amorphous 93.6SiO2·3.7Al2O3·2.7B2O3; r2SCAN+rVV10 (remark: a learned potential made the glass); mass density: 2.227 g/cm³; Young's modulus of elasticity: 68.1 GPa; average coordination number of the cations: 3.95; bond length averaged over all bonds: 1.618 Å; E_form: -2.96 eV per atom
a-Si0.52Al0.35Ca0.13O0.678N0.678; r2SCAN+rVV10 (remark: a learned potential made the glass); mass density: 2.924 g/cm³; Young's modulus of elasticity: 152 GPa; average coordination number of the cations: 4.36; bond length averaged over all bonds: 1.895 Å; E_form: -2.13 eV per atom
amorphous 58.8PbO·17.6Bi2O3·23.5BaO; r2SCAN+rVV10 (remark: a learned potential made the glass); mass density: 7.598 g/cm³; Young's modulus of elasticity: 30.8 GPa; average coordination number of the cations: 4.31; bond length averaged over all bonds: 2.385 Å; E_form: -1.54 eV per atom
a-Ge5Sb33Se62; r2SCAN+rVV10 (remark: a learned potential made the glass); mass density: 5.041 g/cm³; Young's modulus of elasticity: 20.0 GPa; bond length averaged over all bonds: 2.595 Å; E_form: -0.193 eV per atom
amorphous 69SiO2·17Al2O3·14SrO; a learned potential; mass density: 2.629 g/cm³; number density of atoms: 69.10 atoms/nm³; average coordination number of the cations: 4.401
amorphous La57Nb43 oxide; r2SCAN+rVV10 (remark: a learned potential made the glass); mass density: 5.661 g/cm³; Young's modulus of elasticity: 79.1 GPa; average coordination number of the cations: 6.67; bond length averaged over all bonds: 2.312 Å; E_form: -3.42 eV per atom
a-Ge5Te44Se51; r2SCAN+rVV10 (remark: a learned potential made the glass); mass density: 5.044 g/cm³; Young's modulus of elasticity: 16.7 GPa; mean number of nearest neighbours: 2.19; bond length averaged over all bonds: 2.576 Å; E_form: 0.0579 eV per atom
amorphous 68.4SiO2·18.4B2O3·13.2K2O; r2SCAN+rVV10 (remark: a learned potential made the glass); mass density: 2.179 g/cm³; Young's modulus of elasticity: 40.4 GPa; average coordination number of the cations: 4.30; bond length averaged over all bonds: 1.962 Å; E_form: -2.77 eV per atom
a-Zr50Ta10Si5N35; r2SCAN meta-GGA (remark: a learned potential made the glass); mass density: 7.459 g/cm³; E_form: -1.14 eV per atom
Ni66W19La15 metallic glass; r2SCAN meta-GGA (remark: a learned potential made the glass); mass density: 10.45 g/cm³; bond length averaged over all bonds: 2.722 Å; E_form: 0.0213 eV per atom
amorphous 62.1SiO2·24.1Y2O3·13.8B2O3; r2SCAN+rVV10 (remark: a learned potential made the glass); mass density: 3.516 g/cm³; Young's modulus of elasticity: 82.9 GPa; average coordination number of the cations: 4.77; bond length averaged over all bonds: 1.938 Å; E_form: -3.22 eV per atom
amorphous 43.4SiO2·42.3MgO·14.3Al2O3; r2SCAN+rVV10 (remark: a learned potential made the glass); mass density: 2.788 g/cm³; Young's modulus of elasticity: 99.4 GPa; average coordination number of the cations: 4.39; bond length averaged over all bonds: 1.832 Å; E_form: -3.04 eV per atom
amorphous 66.7SiO2·23.3B2O3·10P2O5; r2SCAN+rVV10 (remark: a learned potential made the glass); mass density: 2.190 g/cm³; Young's modulus of elasticity: 46.1 GPa; average coordination number of the cations: 3.70; bond length averaged over all bonds: 1.535 Å; E_form: -2.70 eV per atom
amorphous 54SiO2·25.5Al2O3·20.4La2O3; r2SCAN+rVV10 (remark: a learned potential made the glass); mass density: 3.935 g/cm³; Young's modulus of elasticity: 87.5 GPa; average coordination number of the cations: 5.01; bond length averaged over all bonds: 2.038 Å; E_form: -3.30 eV per atom
amorphous 38.5Ta2O5·46.2TiO2·15.4Bi2O3; r2SCAN+rVV10 (remark: a learned potential made the glass); mass density: 7.154 g/cm³; Young's modulus of elasticity: 92.5 GPa; average coordination number of the cations: 5.76; bond length averaged over all bonds: 2.047 Å; E_form: -2.85 eV per atom
a-Zr50W15B20N15; r2SCAN meta-GGA (remark: a learned potential made the glass); mass density: 8.131 g/cm³; mean number of nearest neighbours: 10.9; bond length averaged over all bonds: 2.811 Å; E_form: -0.570 eV per atom
amorphous Si51B49 oxide; r2SCAN+rVV10 (remark: a learned potential made the glass); mass density: 2.013 g/cm³; Young's modulus of elasticity: 35.9 GPa; average coordination number of the cations: 3.51; bond length averaged over all bonds: 1.513 Å; E_form: -2.76 eV per atom
amorphous Si50Ta50 oxide; r2SCAN+rVV10 (remark: a learned potential made the glass); mass density: 4.958 g/cm³; Young's modulus of elasticity: 76.5 GPa; average coordination number of the cations: 4.72; bond length averaged over all bonds: 1.805 Å; E_form: -2.98 eV per atom
amorphous Al76Zr18Si6 oxide; r2SCAN+rVV10 (remark: a learned potential made the glass); mass density: 3.624 g/cm³; Young's modulus of elasticity: 149 GPa; average coordination number of the cations: 4.86; bond length averaged over all bonds: 1.879 Å; E_form: -3.29 eV per atom
a-Sb31Te69; r2SCAN+rVV10 (remark: a learned potential made the glass); mass density: 5.862 g/cm³; Young's modulus of elasticity: 20.6 GPa; mean number of nearest neighbours: 2.63; bond length averaged over all bonds: 2.901 Å; E_form: 0.0253 eV per atom
amorphous 55ZnO·30SiO2·15WO3; r2SCAN+rVV10 (remark: a learned potential made the glass); mass density: 4.891 g/cm³; Young's modulus of elasticity: 75.0 GPa; average coordination number of the cations: 4.34; bond length averaged over all bonds: 1.860 Å; E_form: -2.23 eV per atom
amorphous 62.8ZnO·20.9WO3·11.5GeO2·4.7In2O3; r2SCAN+rVV10 (remark: a learned potential made the glass); mass density: 6.062 g/cm³; Young's modulus of elasticity: 72.7 GPa; average coordination number of the cations: 4.66; bond length averaged over all bonds: 1.958 Å; E_form: -1.84 eV per atom
amorphous Sb35As5Se48Te12; r2SCAN+rVV10 (remark: a learned potential made the glass); mass density: 5.298 g/cm³; Young's modulus of elasticity: 19.6 GPa; mean number of nearest neighbours: 2.58; bond length averaged over all bonds: 2.674 Å; E_form: -0.131 eV per atom
amorphous 24.8Al2O3·33.6ZnO·32.2SiO2·9.4B2O3; r2SCAN+rVV10 (remark: a learned potential made the glass); mass density: 3.254 g/cm³; Young's modulus of elasticity: 94.4 GPa; average coordination number of the cations: 4.14; bond length averaged over all bonds: 1.771 Å; E_form: -2.71 eV per atom
amorphous Si58Al30Zr12 oxide; r2SCAN+rVV10 (remark: a learned potential made the glass); mass density: 2.669 g/cm³; Young's modulus of elasticity: 73.9 GPa; average coordination number of the cations: 4.25; bond length averaged over all bonds: 1.739 Å; E_form: -3.07 eV per atom
amorphous 33.5SiO2·32.4ZnO·11.7Ga2O3·22.3WO3; r2SCAN+rVV10 (remark: a learned potential made the glass); mass density: 4.304 g/cm³; Young's modulus of elasticity: 55.8 GPa; average coordination number of the cations: 4.31; bond length averaged over all bonds: 1.820 Å; E_form: -2.26 eV per atom
amorphous 17.6Ga2O3·35.3SiO2·23.5WO3·23.5ZnO; r2SCAN+rVV10 (remark: a learned potential made the glass); mass density: 4.344 g/cm³; Young's modulus of elasticity: 54.2 GPa; average coordination number of the cations: 4.29; bond length averaged over all bonds: 1.807 Å; E_form: -2.28 eV per atom
amorphous Si50K30P12Na8 oxide; r2SCAN+rVV10 (remark: a learned potential made the glass); mass density: 2.340 g/cm³; Young's modulus of elasticity: 36.5 GPa; average coordination number of the cations: 4.91; bond length averaged over all bonds: 2.181 Å; E_form: -2.73 eV per atom
amorphous 15.6La2O3·28.9TiO2·28.9ZrO2·26.6HfO2; r2SCAN+rVV10 (remark: a learned potential made the glass); mass density: 6.195 g/cm³; Young's modulus of elasticity: 115 GPa; average coordination number of the cations: 6.43; bond length averaged over all bonds: 2.199 Å; E_form: -3.65 eV per atom
amorphous 63GeO2·37PbO; r2SCAN+rVV10 (remark: a learned potential made the glass); mass density: 5.759 g/cm³; Young's modulus of elasticity: 39.0 GPa; average coordination number of the cations: 4.56; bond length averaged over all bonds: 2.081 Å; E_form: -1.64 eV per atom
amorphous 66.7SiO2·29.2CaO·4.2Al2O3; r2SCAN+rVV10 (remark: a learned potential made the glass); mass density: 2.624 g/cm³; Young's modulus of elasticity: 71.7 GPa; average coordination number of the cations: 4.59; bond length averaged over all bonds: 1.922 Å; E_form: -3.12 eV per atom
W54Ir36Pt10 metallic glass; r2SCAN meta-GGA (remark: a learned potential made the glass); mass density: 19.81 g/cm³; mean number of nearest neighbours: 12.0; bond length averaged over all bonds: 2.797 Å; E_form: 0.0703 eV per atom